Simulation summary

## orthorhombic Sr-Mg-Zn compound Sr2Mg3Zn6 (space group Cmmm, #65)
DFT (r2SCAN) results
unscreened plasma energy of free electrons: 5.24 eV
least unscreened plasma energy over polarisations: 4.70 eV
lowest plasmon: 10.80 eV
plasmonic quality −ε1/ε2 at 633 nm: 1.5
sunlight absorbed by an opaque piece: 24 %
daylight through a 10 nm film: 36 %

## NiPt9Ga2 (space group P4/mmm)
DFT (r2SCAN) results
nearest neighbours (Ni–Pt): 2.73 Å
nearest neighbours (Pt–Pt): 2.73 Å
nearest neighbours (Pt–Ga): 2.76 Å

## orthorhombic nickel aluminum silicide (Ni8AlSi2) (space group Immm, #71)
DFT (r2SCAN) results
plasma frequency: 3.62 eV
rms Fermi velocity: 3.48 ×10⁵ m/s
resistivity times mean free path: 14.1 ×10⁻¹⁶ Ω m²
lowest plasma frequency: 3.04 eV
highest plasma frequency: 4.47 eV
resistivity times mean free path along best axis: 9.45 ×10⁻¹⁶ Ω m²

## trigonal Ba-Mg-Au-Al compound BaMgAu2Al2 (space group P-3m1, #164)
DFT (r2SCAN) results
resistivity times mean free path along worst axis: 228 ×10⁻¹⁶ Ω m²

## cubic Cr-Rh compound Cr2Rh (space group Fd-3m, #227)
DFT (r2SCAN) results
formation energy: 0.15 eV/atom

## tetragonal V-W-Mo compound VWMo (space group I4mm, #107)
DFT (r2SCAN) results
absorption of a small sphere in water (400 to 700 nm): 10 μm²/μm³
absorption of a small sphere in water (700 to 1350 nm): 4.0 μm²/μm³

## trigonal Pd3P2S8 (space group P-3m1, #164)
r²SCAN+rVV10 results
mean Bader charge (Pd): 0.39 e
mean Bader charge (P): 1.68 e
mean Bader charge (S): -0.57 e

## La6IrIn2 (space group P-62m)
DFT (r2SCAN) results
states at the Fermi level: 1.09 per eV per atom

## monoclinic Sc6InAs2Te3 (space group C2/m, #12)
DFT (r2SCAN) results
interband ε2 (3 eV): 10
interband ε2 (5 eV): 8.9

## FeIn2Te3Se (space group P1)
r²SCAN+rVV10 results
mean electron effective mass: 1.70 m_e

## monoclinic Pd-Au-Al compound Pd5Au5Al2 (space group C2/m, #12)
DFT (r2SCAN) results
nearest neighbours (Pd–Al): 2.61 Å
nearest neighbours (Pd–Au): 2.73 Å
nearest neighbours (Au–Al): 2.74 Å
nearest neighbours (Pd–Pd): 2.83 Å

## tetragonal barium cadmium fluoride (BaCd2F7) (space group I4/mmm, #139)
DFT (r2SCAN) results
interband ε2 (3 eV): 0.04
interband ε2 (5 eV): 0.06